Within PBEsol, BeCd$_2$S$_2$Se (space group Imm2) is found to have a formation energy of -0.7 eV/atom.